First-principles data

- SnH2Br⁻ + H dissociation channel of electron attachment to an isolated SnH3Br molecule: PBE0-D3(BJ)//ωB97X-D3(BJ) (remark: not checked against measurements) minimum energy thermochemically required for the reaction at 0 K 0.46 eV